Simulation summary

Crystal; Space group; Case; Functional; Electron affinity [eV]
C9H11ClCuN6; Pmn21; (100) surface, ending in H over H, CN, 2 C, 2 H, N and CuC3N2H3Cl, from the bulk band edges; HSE; -0.5
cubic RbNiF3; Pm-3m; (210) surface, ending in 0.5 F (out of NiF2) over RbF0.5 (out of RbF) and NiF2, from the bulk band edges; HSE; 1.4
Cu2NiO3; Pmmn; (100) surface plane, top layer Cu2NiO3, then Cu2NiO3, from the bulk band edges; r²SCAN+U; 4.0
BaCu2Te2; Pnma; (210) surface, ending in Cu over Cu and Ba, from the bulk band edges; r²SCAN+rVV10; 3.2
Ag3FeF8; P1; (010) surface plane, top layer F, then F and Fe, from the bulk band edges; HSE; 7.0
Sr2ZnSi2O7; P-421m; (100) surface, ending in O over Sr, from the bulk band edges; r²SCAN; 2.4
triclinic perovskite bismuth nickelate; -; (112) surface plane, top layer O, then O and 2 O, from the bulk band edges; HSE; 5.3
Ag2HgSnTe3S; Cm; (11-1) surface plane, top layer Ag, then Te, from the bulk band edges; r²SCAN+rVV10; 5.0
BaLaCuS3; Pnma; (100) surface plane, top layer S, then S (out of LaS), La (out of LaS) and Cu, from the bulk band edges; r²SCAN; 5.0
ZnInGaSe4; I-4; (001) surface plane, top layer half a layer of In, then 2 Se, from the bulk band edges; r²SCAN+rVV10; 4.0
La2NiO3F2; Cccm; (110) surface, ending in La over F, from the bulk band edges; HSE; -0.5
Ba5Bi3O; I4/mcm; (100) surface, ending in 2 Ba over Bi, from the bulk band edges; r²SCAN+rVV10; 1.7
monoclinic germanium phosphide; -; (20-1) surface plane, top layer P, then 2 P, from the bulk band edges; HSE; 4.0
Li4NpO5; I4/m; (101) surface plane, top layer Li, then O, from the bulk band edges; HSE; 2.1
ZnInAlO4; Cmcm; (110) surface plane, top layer ZnAl, then O, from the bulk band edges; r²SCAN; 4.1
LaY(AsO4)2; I-4; (001) surface plane, top layer 2 O, then LaAs, from the bulk band edges; r²SCAN; 2.4
FeSn(PO4)2; P21/m; (010) surface plane, top layer 2 O, then FeSnP2O4, from the bulk band edges; r²SCAN+U; 4.9
yttrium oxycyanamide; P-3m1; (01-11) surface plane, top layer O, then N, from the bulk band edges; r²SCAN; 1.5
Mg3Ta6O11; P-3m1; (01-11) surface plane, top layer half a layer of Mg, then Ta, from the bulk band edges; r²SCAN; 1.9
scandium(III) sulfide; C2/m; (010) surface plane, top layer ScS2, then Sc2S2, from the bulk band edges; r²SCAN; 4.3
stannite Cu2MnSnSe4; I-42m; (103) surface, ending in half a plane of Cu over Se and Sn, from the bulk band edges; r²SCAN; 5.0
YCuO3; Pnma; (010) surface, ending in half a plane of Cu over O, from the bulk band edges; r²SCAN; 6.9
MgTiN2; I41/amd; (001) surface plane, top layer N, then MgTi, from the bulk band edges; r²SCAN; 4.3
CaLa2PtO6; P21/c; (10-1) surface plane, top layer O, then O, O and La, from the bulk band edges; r²SCAN; 2.0